| formula | space group | functional | remark | formation energy [eV/atom] |
|---|---|---|---|---|
| LaYGa2In2 | #164 | LDA | doubtful: it includes the strain energy of another functional's geometry | -0.58 |
| InGaAlSb3 | #44 | r2SCAN | - | -0.23 |
| Nb2Ga | #139 | r²SCAN-L | - | -0.21 |
| Zn2HgSe2Te | #8 | r²SCAN+D3(BJ) | - | -0.50 |
| CaZn2SO6 | #148 | PBEsol | - | -1.59 |
| Y2ZrInN | P4/mmm | SevenNet-0 (machine-learned potential) | - | -1.00 |
| Mg2CdHgTe4 | #6 | MACE-MPA-0 (machine-learned potential) | - | -0.57 |
| MgSc2O | R3m | r2SCAN | - | -1.56 |
| Ca3Mg3La4 | #10 | PBEsol | - | -0.02 |
| TaTiCN | #44 | LDA+SOC | doubtful: it includes the strain energy of another functional's geometry | -0.89 |
| Ag7TaO6 | #146 | r²SCAN+D3(BJ) | doubtful: it includes the strain energy of another functional's geometry | -0.78 |
| SrAgI2Br | #5 | WC | - | -1.31 |
| ThCr2Si2-type ScCo2Si2 | - | HSE06 | doubtful: it includes the strain energy of another functional's geometry | -0.65 |
| ZnCu4S4Te | #82 | MACE-MPA-0 (machine-learned potential) | - | -0.27 |
| TaNbMoNi | #216 | HSE06 | doubtful: it includes the strain energy of another functional's geometry | -0.03 |
| MgCdSn2O6 | #6 | PBEsol | - | -1.74 |
| Hf4C3N | #123 | HSE06 | doubtful: it includes the strain energy of another functional's geometry | -1.30 |
| CsRbCdSnCl6 | R3 | r2SCAN | - | -1.69 |
| In4NSbPAs | #8 | mBEEF | - | -0.08 |
| Li3Nb3Fe2OsSn3 | #44 | PBEsol | - | -0.29 |
| Na3AgAu2C6 | C2/m | optB86b-vdW | - | 0.29 |
| Zr3Pd4Bi3As | I222 | HSE06 | - | -0.75 |
| BaZn2AgSi | #107 | PET-OMAD-S (machine-learned potential) | - | -0.24 |
| CaMg2Cu2 | #139 | PBEsol | - | -0.06 |
| Ru4NiPd3Si4 | I-42m | PBEsol | - | -0.35 |
| ordered SnS1.75Te0.25 | #160 | HSE06 | - | -0.37 |
| AsSO3F | #11 | HSE06 | - | -1.27 |
| Pd4SiGe3 | Pmm2 | PBEsol | - | 0.37 |
| Ca4MgTe2S3 | Imm2 | PBEsol | - | -1.75 |
| HfTi2Zn | #123 | HSE06 | - | -0.05 |
| ScTaIr2 | #6 | SG4 | - | -0.69 |
| Sc2ZrGa | #47 | r2SCAN | - | -0.26 |